Computed values

- C_O with added H near the a-SiO2/a-InGaZnO4 interface, distance from interface 1 into the amorphous InGaZnO4: 1.7 Å: TASK (remark: one site in one model; the passivant doesn't stay bonded at the defect; a nearby site is lower; a lower state of another sort isn't counted; includes a wider rearrangement of the stack; an unsure charge correction; its depth differs with its charge; the same calculation in HSE06 missed its lab check) (+7/-1) charge transition level above the a-InGaZnO4 VBM 1.74 eV
- a Ga vacancy with added 2 H near the interface of amorphous Al2O3 on amorphous InGaZnO4, 2.2 Å into the amorphous InGaZnO4 from interface 1: TASK (remark: one site in one model; one charge is only metastable; the glass itself may hold the carrier; includes a wider rearrangement of the stack; a broken-symmetry spin state; the same calculation in HSE06 missed its lab check) (+4/+3) charge transition level above the a-InGaZnO4 VBM -0.83 eV